Calculations on F5 Ni2 (C2/c) with hybrid DFT (HSE06) yield a magnetic moment of 0.43 μ_B/atom.
With hybrid DFT (HSE06), we obtain for manganese monosulfide (MnS) (P6_3mc) (remark: not the ground state) a magnetic moment of 2.50 μ_B/atom.
With rVV10, we obtain for C14H24N2NiO15P4 (C2/c) ((001) biaxial strain, ε_∥ = +2%, ε_⊥ = 0) a magnetic moment of 0.03 μ_B/atom.
Calculations on Rb2LiMnH6 (P-3m1) with r2SCAN+rVV10 yield a magnetic moment of 0.20 μ_B/atom.
Calculations on Mn2 Np1 Si2 (P4/mmm) with DFT (LDA) yield a magnetic moment of 0.64 μ_B/atom.
Calculations on Co1 La1 (P6_3/mmc) (under biaxial strain of -1% in the (0001) plane) with DFT (r2SCAN) (remark: doubtful) yield a magnetic moment of 0.28 μ_B/atom.
Calculations on Cr1 Mo1 N2 (Cm) with DFT (PBEsol) yield a magnetic moment of 0.00 μ_B/atom.
Calculations on B1 Co6 Ga2 (P-62m) with MVS yield a magnetic moment of 0.98 μ_B/atom.
Calculations on nickel(III) phosphate (NiPO4) (I4_1/a) (pressure: 6 GPa) with hybrid DFT (HSE06) yield a magnetic moment of 0.50 μ_B/atom.
With DFT (LDA), we obtain for WIrCoCu (F-43m) (at 6 GPa) a magnetic moment of 0.22 μ_B/atom.
With DFT (PBEsol), we obtain for MnAu4CuGa2 (P4/mmm) (remark: not the ground state) a magnetic moment of 0.48 μ_B/atom.
With OFR2, we obtain for Cr2GaN (R3m) a magnetic moment of 1.06 μ_B/atom.